Q: What does HSEsol give for AlIrZrCa [F4̄3m]?
A: The calculated band gap is 1.7 eV.

Task: estimate the r²SCAN+D3(BJ) result for MgCdSn4O6 [Pm] (+1% biaxial strain in the (001) plane).
Answer: atomic volume 17 Å³/atom

Task: estimate the PBE0 result for C₆H₁₀Br₂N₂Pt [P2₁/c] (at p = 4 GPa).
Answer: calculated direct gap Eg,dir 4.307 eV

Q: What does r²SCAN give for Al₃Ga₂NiSc₃ [P6̄2m]?
A: The calculated band gap is 0.0 eV.

Q: What does GGA-PBEsol give for Ga₂AlN₃ [Cmc2₁] (remark: without LO-TO splitting)?
A: The highest phonon wavenumber at q = 0 (without LO–TO splitting) is 704 cm-1.

Q: What does SevenNet-l3i5+D3(BJ) (machine-learned potential) give for Y₂SSe₂ [R3m] (lattice fixed to that of Bi₂SSe₂)?
A: The elastic constant C44 is 5.99 GPa and the Voigt-Reuss-Hill Poisson ratio ν_VRH is 0.304.

Task: estimate the rVV10 result for C₂₄H₁₅NF₆O₈S₈ [P1̄].
Answer: lowest zone-center optical phonon frequency (negative if imaginary) -926.3 cm-1

Task: estimate the v2-sregTM result for Mn₃PdPt₂ [P3m1] (FM).
Answer: DOS near EF (about ±0.4 eV) 1.013 states/eV per atom, spin polarisation in the vicinity of the Fermi level 21.09 % and largest local magnetic moment (spin contribution) 3.632 μ_B

Q: What does HSE give for Zn₄BeMgS₆ [Cm]?
A: The average electron effective mass is 0.24 m0.

Task: estimate the r²SCAN result for Ni₉FeNb₂ [P4/mmm].
Answer: calculated band gap 0.0 eV

Task: estimate the BEEF-vdW result for CuCoCa₂O₄ [Immm] (ordering with Immm symmetry, 100% of pairs unlike).
Answer: DOS near EF (about ±0.4 eV) 0.503 states/eV per atom, spin polarisation in the vicinity of the Fermi level -76.91 % and largest local magnetic moment (spin contribution) 2.325 μ_B

Q: What does PBEsol+D3 give for PbIn₂S₅ [P1] (lattice fixed to that of In₂SnS₅)?
A: The directionally averaged hole effective mass (harmonic mean) is 0.713 m0.

Q: What does SevenNet-0 (machine-learned potential) give for W₂MoNaSe₃ [P2₁/m]?
A: The atomic volume is 22 Å³/atom.

Q: What does B1WC give for chalcopyrite silver indium selenide [I4̄2d] (+2.4% [001] uniaxial strain, lateral dimensions fixed)?
A: The strong-absorption onset (α = 10 μm⁻¹) is 2.164 eV, the R at 589 nm is 24.75 %, the real part of the complex refractive index at 589 nm is 2.906, the extinction coefficient at 589 nm is 0.435, the real part of the complex refractive index at 193 nm is 2.377 and the extinction coefficient at 193 nm is 1.518.
In the lab, unstrained AgInSe2 (chalcopyrite, I-42d) shows a refractive index of 2.62 (at 10600 nm).

Task: estimate the PET-OMat-S (machine-learned potential) result for Co₃Fe₃Mn₂ [R3̄m].
Answer: ΔHf 0.1 eV per atom

Task: estimate the PET-OMat-S+D3(BJ) (machine-learned potential) result for sodium hexafluorotantalate [Fm3̄m].
Answer: atomic volume 19 Å³/atom